{"compound": "Ga2In2As3Sb", "space_group": "Fmm2", "method": "MACE-MPA-0 (machine-learned potential)", "V/N [A^3/atom]": 28.2}
{"compound": "YZrPt", "space_group": "P4/nmm", "method": "rSCAN", "computed VBM–CBM gap [eV]": 0.00}